Computed values

| crystal | space group | case | functional | remark | mean electron effective mass [m_e] | expt. |
|---|---|---|---|---|---|---|
| cubic TiBaO3 | Pm-3m, no. 221 | - | GLLB-SC | - | 0.77 | TiBaO3 (phase not stated): electron mass = 10 m_e (smallest effective mass, slightly oxygen-deficient) |
| monoclinic Al4CdO7 | C2/c, no. 15 | - | PBEsol | - | 0.39 | - |
| orthorhombic SnHfCa2O6 | Pmm2, no. 25 | - | PBEsol | - | 0.37 | - |
| trigonal HfSn2S6 | P-3m1, no. 164 | -3% biaxial strain in the (0001) plane | PBEsol | - | 0.47 | - |
| triclinic MnNaO2 | P-1, no. 2 | at 4.5 GPa | PBE | doubtful | 1.45 | - |
| cubic Sc2O3 | - | +1.12% shear strain between [001] and [110] | PBE | - | 1.14 | - |
| rhombohedral Na3SbSeS3 | R3m, no. 160 | - | LDA | doubtful | 0.71 | - |
| GaInO3 II | - | -4.5% biaxial strain in the (11-20) plane | GLLB-SC | - | 0.28 | - |
| NaCuS | P4/nmm | +2% biaxial strain in the (001) plane | r²SCAN | - | 0.17 | - |
| NaLiIr2O4 | P2/m | -1.2% biaxial strain in the (010) plane | PBE | - | 0.99 | - |
| Be2InN2Cl | P-6m2 | on the lattice of Be2YN2Cl | RPBE | - | 0.26 | - |
| TiGe2O6 | C2 | +3% uniaxial strain along [001] | PBEsol | - | 1.43 | - |
| orthorhombic Mo3WSe8 | Pmm2, no. 25 | +0.75% biaxial strain in the (010) plane | optB88-vdW | doubtful | 0.90 | - |
| niningerite (MgS) | - | - | PBE+D3(BJ) | - | 0.35 | - |
| orthorhombic Al2AsSb | Pmn21, no. 31 | -4.5% uniaxial strain along [010] | PBEsol | - | 0.32 | - |
| SrZrO3 | Pm-3m | on the lattice of SrTiO3 | AM05 | - | 0.42 | - |